Simulation summary

[optB88-vdW] BN, neutral vacancy on the nitrogen sublattice in a sheet, +1.6% in-plane biaxial strain, 32-atom supercell: ionization energy = 3.23 eV
[DFT (PBE)] hexagonal Na3Sb (P63/mmc), (10-10) surface, 4.6 Å film: ionization energy = 2.78 eV; vs experimental value: Na3Sb (P63/mmc): ionisation energy 3.1 eV (film, effective photoemission threshold of photocathode)